Computed values

anti-Ruddlesden-Popper Sr4Sb2O [I4/mmm], (100) surface, 12.3 Å film / PBE (remark: doubtful: it includes the strain energy of another functional's geometry) / specific surface energy: 0.74 J m⁻²